First-principles data

K<sub>2</sub>CdP<sub>2</sub>O<sub>7</sub> (#15) was studied in hybrid DFT (HSE06), where its calculated least direct gap equals 5.91 eV and its calculated band gap with spin-orbit coupling equals 5.91 eV. calcium chromite (#63) was studied in hybrid DFT (HSE06), where its calculated least direct gap equals 4.30 eV. Pb<sub>2</sub>GeBr<sub>6</sub> (#162) was studied in hybrid DFT (HSE06), where its calculated least direct gap equals 2.96 eV, its calculated band gap with spin-orbit coupling equals 2.61 eV and its calculated least direct gap with spin-orbit coupling equals 2.61 eV. NiIrO<sub>4</sub> (#65) was studied in hybrid DFT (HSE06), where its calculated least direct gap equals 0.84 eV. Within hybrid DFT (HSE06), Li<sub>3</sub>BaReN<sub>3</sub> (#148) is found to have a calculated least direct gap of 1.58 eV, a calculated band gap with spin-orbit coupling of 1.39 eV and a calculated least direct gap with spin-orbit coupling of 1.54 eV. Within hybrid DFT (HSE06), FrAgS (#63) is found to have a calculated least direct gap of 2.97 eV, a calculated band gap with spin-orbit coupling of 2.72 eV and a calculated least direct gap with spin-orbit coupling of 2.94 eV. Within DFT (r2SCAN), K<sub>2</sub>Pt(CN)<sub>4</sub>Br<sub>2</sub> (#14) is found to have a calculated least direct gap of 2.25 eV and a calculated band gap with spin-orbit coupling of 2.21 eV. Li<sub>2</sub>RaGeS<sub>4</sub> (#121) was studied in hybrid DFT (HSE06), where its calculated least direct gap equals 3.36 eV, its calculated band gap with spin-orbit coupling equals 3.36 eV and its calculated least direct gap with spin-orbit coupling equals 3.36 eV. Ca3Fe7Si6O24 (P1) was studied in hybrid DFT (HSE06), where its calculated least direct gap equals 2.27 eV. Within r2SCAN+rVV10, C<sub>8</sub>H<sub>10</sub>N<sub>14</sub>O<sub>4</sub> (#2) is found to have a calculated least direct gap of 2.32 eV. SrEuGeSe4 (Ama2) was studied in hybrid DFT (HSE06), where its calculated least direct gap equals 1.91 eV. Ca<sub>2</sub>ThNpN<sub>4</sub> (#10) was studied in hybrid DFT (HSE06), where its calculated least direct gap equals 1.17 eV.